AuCuHfIn [F-43m] | mTASK | N(E) within ~0.2 eV of E_F: 0.282 states/eV per atom | avg. Fermi velocity v_F: 8.447 10⁵ m/s
YWO4 [Cmmm], (010) surface, 10.3 Å film | HSE06 | N(E) within ~0.2 eV of E_F: 0.233 states/eV per atom
LaP2Rh2 [P4/nmm], (100)-oriented surface, t_film = 8.3 Å | HSE06 | N(E) within ~0.2 eV of E_F: 0.250 states/eV per atom
AgAu4Ga2La [R-3m], (11-20)-oriented surface, t_film = 6.7 Å | r2SCAN | N(E) within ~0.2 eV of E_F: 0.395 states/eV per atom